Computed values

Within r2SCAN+rVV10, VBSe3 [R-3] is found to have a net magnetization of 0.22 Bohr magnetons per atom.

Hf2Pd2InBi [I-42d] was studied in DFT-r2SCAN, where its ΔH<sub>f</sub> equals -0.59 eV/atom.

Within DFT-r2SCAN, the Ca-Pd compound CaPd<sub>5</sub> [P6/mmm, hexagonal] is found to have a shear modulus of elasticity of 52.4 GPa, an E of 138 GPa, a Poisson coefficient of 0.32, a density of 8.85 g/cm3, a bulk modulus B of 128 GPa and a universal anisotropy index A^U of 0.09.

the Rh-Hf-In compound Rh<sub>2</sub>HfIn [P4/mmm, tetragonal] was studied in DFT-r2SCAN, where its interband ε<sub>2</sub> averaged over 800–2500 nm equals 18.

Within r2SCAN+rVV10, Ba3As2P [P-62m] is found to have an elastic tensor component C<sub>11</sub> of 60.0 GPa, an elastic tensor component C<sub>12</sub> of 30.1 GPa, an elastic tensor component C<sub>13</sub> of 27.4 GPa, an elastic tensor component C<sub>33</sub> of 61.7 GPa and an elastic tensor component C<sub>44</sub> of 24.9 GPa.

vanadium rhodium silicide (V<sub>2</sub>Rh<sub>3</sub>Si) [Cmmm, orthorhombic] was studied in DFT-r2SCAN, where its mean Bader basin volume V<sub>Bader</sub> of V equals 10.0 Å³, its mean Bader basin volume V<sub>Bader</sub> of Rh equals 16.7 Å³ and its mean Bader basin volume V<sub>Bader</sub> of Si equals 10.0 Å³.

Bi3TiNbO9 [P21] was studied in DFT-r2SCAN, where its elastic tensor component C<sub>11</sub> equals 184 GPa, its elastic tensor component C<sub>12</sub> equals 10.4 GPa, its elastic tensor component C<sub>13</sub> equals 61.9 GPa, its elastic tensor component C<sub>22</sub> equals 142 GPa, its elastic tensor component C<sub>23</sub> equals 40.2 GPa and its elastic tensor component C<sub>33</sub> equals 123 GPa.

the Sr-Rh-Pt-Ga compound SrRhPtGa<sub>2</sub> [I-4m2, tetragonal] was studied in DFT-r2SCAN, where its number of 4d electrons per rhodium atom in filled states equals 8.5, its barycentre of the filled part of the Rh 4d band referenced to the Fermi energy equals -2.37 eV, its number of 5d electrons per platinum atom in filled states equals 9.0, its barycentre of the filled part of the Pt 5d band referenced to the Fermi energy equals -3.63 eV, its number of 4s electrons per gallium atom in filled states equals 1.3 and its barycentre of the filled part of the Ga 4s band referenced to the Fermi energy equals -6.72 eV.

Within r2SCAN+rVV10, C<sub>16</sub>H<sub>15</sub>NOS [P1, triclinic] is found to have a theoretical smallest direct gap of 2.16 eV.

Within r2SCAN+rVV10, CuI<sub>2</sub>Cl [P2<sub>1</sub>/m, monoclinic] is found to have a theoretical energy gap of 0.65 eV.

La2YAuTe5 [Cmc21] was studied in r2SCAN+rVV10, where its mean Bader basin volume V<sub>Bader</sub> of La equals 23.6 Å³, its mean Bader basin volume V<sub>Bader</sub> of Y equals 15.8 Å³, its mean Bader basin volume V<sub>Bader</sub> of Au equals 25.6 Å³ and its mean Bader basin volume V<sub>Bader</sub> of Te equals 37.7 Å³.

Within DFT-r2SCAN, LuCoH3 [Cmcm] is found to have an antiferromagnetic transition temperature of 334 K, a magnetic transition temperature from mean-field theory (MFT) of 710 K, a T<sub>CW</sub> of -736 K, a magnon bandwidth of 453 meV and a spin-wave velocity along the fastest direction of 220 km s⁻¹.

Within DFT-r2SCAN, the Y-Mg-Zn compound YMgZn [Pnma, orthorhombic] is found to have a plasma frequency of 3.38 eV, a root mean square (RMS) electron velocity on the Fermi surface of 4.46 ×10⁵ m/s, a ρλ of 20.5 ×10⁻¹⁶ Ω m², a minimum plasma frequency of 3.32 eV, a largest principal value of ω<sub>p</sub> of 3.45 eV and a product of resistivity and electron mean free path along the most favourable axis of 19.7 ×10⁻¹⁶ Ω m².

Within DFT-r2SCAN, ScZrCu2Sn2 [P3m1] is found to have an imaginary dielectric function ε<sub>2</sub> (interband only) at 3 eV of 16 and an imaginary dielectric function ε<sub>2</sub> (interband only) at 5 eV of 12.

Within r2SCAN+rVV10 shifted to the HSE06 gap, rubidium tin bromide (Rb<sub>3</sub>SnBr<sub>6</sub>) [R-3, rhombohedral] is found to have an ordinary refractive index at 589 nm of 1.85 and a refractive index for 589 nm light polarised parallel to the c-axis of 1.82.

Within DFT-r2SCAN, Bi3O4F [C2/c] is found to have an electric field gradient V<sub>zz</sub> at F of 3.54 ×10²¹ V/m² and a (V<sub>xx</sub> − V<sub>yy</sub>)/V<sub>zz</sub> at the F site of 0.62.